DFT results

formula  symmetry  case  theory  result
Pb3SnSe3Te  R3m  -  HSEsol  mean atomic volume 29.0 A^3/atom
hexagonal Ni2Sn3  No. 194  -  PET-OMAD-S (machine-learned potential)  polycrystalline shear modulus in the Voigt-Reuss-Hill approximation 45.75 GPa; Young's modulus (Voigt–Reuss–Hill average) 119.4 GPa; C11 153.6 GPa; C12 82.38 GPa; C13 70.43 GPa; C33 163.1 GPa
hexagonal Ti4InSnC2  No. 187  -  HSE06  density of states within about 0.2 eV of the Fermi energy 0.287 states/eV per atom
ScCuZnAl  F-43m  -  r2SCAN  cell parameter a 6.248 Å; density ρ 5.470 g/cm³; mean nearest-neighbor separation 2.705 Å
Mn6Se4TeS  Cm  -  r2SCAN  density ρ 4.234 g/cm³; mean nearest-neighbor separation 2.537 Å; cell parameter a 21.82 Å; unit cell dimension b 4.207 Å; cell parameter along the c axis 7.291 Å; angle between the a and c axes of the conventional cell 109.4 deg
tetragonal AgGa4AlSe8  No. 111  -  r2SCAN+SOC  theoretical energy band gap 0.93 eV
YSi2  P6/mmm  -  TPSS  density of states within about 0.2 eV of the Fermi energy 0.570 states/eV per atom; average vF 7.170 10⁵ m/s
hexagonal RhCu2  No. 189  -  r2SCAN  heat of formation 0.16 eV per atom
rhombohedral Cd4Hg3S6Se  No. 160  -  PET-MAD-S 1.6+D3(BJ) (machine-learned potential)  frequency of the lowest Γ-point optical mode (negative values denote imaginary frequencies) 14.20 cm^-1
W4Nb2C3Si3  P3m1  -  HSE06  density of states within about 0.4 eV of the Fermi energy 0.320 states/eV per atom
rhombohedral La2ZnNiO6  No. 148  -  HSE06  mean atomic volume 11.5 A^3/atom
Ti3Pt  Pm-3n  +4.5% shear strain between [001] and [110]  PBEsol  density of states within about 0.2 eV of the Fermi energy 1.193 states/eV per atom; elastic strain energy 5.357 meV atom⁻¹; shearing stress 2.621 GPa
B2 cobalt monoaluminide  No. 221  [001], [110] shear strain component = +4.5%  MS-B86bl  density of states within about 0.2 eV of the Fermi energy 0.412 states/eV per atom; average vF 2.894 10⁵ m/s; elastic strain energy 11.46 meV atom⁻¹; shearing stress 7.148 GPa
hexagonal Hf4AlC2As  No. 187  -  r2SCAN  mean atomic volume 16.2 A^3/atom
hexagonal CaCuSb  No. 194  -  PBEsol  heat of formation -0.68 eV per atom
BaZrAs2  P63/mmc  -  WC  density of states within about 0.2 eV of the Fermi energy 0.207 states/eV per atom